ligand exchange [Zn(H2O)6]²⁺ + C5H7NO4²⁻ ⇄ [Zn(C5H7NO4)(H2O)4]⁰ + 2 H2O in aqueous medium, ligand, in any protonation state: L-glutamate / r²SCAN-D4/SMD//B3LYP-D4 with 12 explicit outer waters (remark: the same calculation in ωB97M-V/SMD missed its lab check; the method's mean absolute error on like measurements is 2.9 log units) / base-10 logarithm of the binding constant K at 25 °C: 9.1
amorphous indium gallium zinc oxide with an atomic ratio of In:Ga:Zn = 2:1:3, O atom (bonded to 1 Ga and 3 Zn; 3.13 Å from the defect) at an O vacancy (charge 0; the missing O was bonded to 1 In and 2 Zn; nearest metals Zn at 1.2 Å, In at 1.8 Å, Zn at 2.5 Å, Zn at 3.3 Å and Zn at 3.3 Å) / r2SCAN meta-GGA (remark: not checked against measurements; a learned potential made the glass; with the core hole its sign may differ) / ΔE_B(O 1s, initial state) with respect to the pristine-film O average: 0.61 eV / O 1s binding energy shift without final-state effects, relative to the same atom in the absence of the defect: 0.16 eV
Σ7 (321) symmetric tilt boundary about [-111] in CsCl-type NiAl with manganese in place of aluminum, areal solute density 1.09 atoms/nm² / DFT (PBEsol) / local magnetic moment on the Mn solute: 3.45 μB
uncovered (111) face of iridium, band of the symmetric C-H stretch of CH2 bonded to C and Ir (one mode per cell) at the reacting site after the step ZnEt* → Zn* + Et* (earlier: ZnEt2 dissociates at its bond to Et), cell area 1.0 nm² / DFT (PBEsol) (remark: such values missed their lab check in r2SCAN+rVV10; the product may have lower forms) / harmonic frequency: 2934 cm^-1